Computed values

wolframite nickel tungsten oxide was studied in r2SCANh, where its calculated band gap equals 3.57 eV. In the lab, it shows a band gap of 2.97 eV (wolframite).
The (2-1-12) face of trigonal ZrTi2O6 in P-31m was studied in DFT-r2SCAN, where its surface energy per unit area equals 1.13 J/m^2.